* H_i near the o-HfO2(100)/a-Al2O3 interface, 3.6 Å into the amorphous Al2O3 from interface 1, bonded to 1 O at charge +1, bonded to 2 Al at charge -1: r2SCAN (remark: one site in one model; includes a wider rearrangement of the stack; the same calculation in HSE06 missed its lab check) trap energy above the o-HfO2 valence band maximum, +1/-1 transition 3.14 eV